{"compound": "Pd5Ca", "space_group": "P6/mmm", "method": "DFT-r2SCAN", "magnetization M [μ_B/atom]": 0.00}
{"compound": "Ga2Te5", "space_group": "I4/m", "method": "DFT-r2SCAN", "magnetization M [μ_B/atom]": 0.00}
{"compound": "CoMn2MoO6", "space_group": "R3", "method": "r²SCAN+U", "magnetization M [μ_B/atom]": 0.70}
{"compound": "Cr3InMg2S8", "space_group": "R-3m", "method": "DFT-r2SCAN", "magnetization M [μ_B/atom]": 0.00}
{"compound": "TlNO2", "space_group": "Amm2", "method": "HSE06+D3", "magnetization M [μ_B/atom]": 0.00}
{"compound": "NbK2S3", "space_group": "C2/m", "method": "DFT-r2SCAN", "magnetization M [μ_B/atom]": 0.00}
{"compound": "Pt3Y4Ge4", "space_group": "C2/m", "method": "DFT-r2SCAN", "magnetization M [μ_B/atom]": 0.00}
{"compound": "Al2Rh2Ca", "space_group": "P-3m1", "method": "DFT-PBE", "magnetization M [μ_B/atom]": 0.00}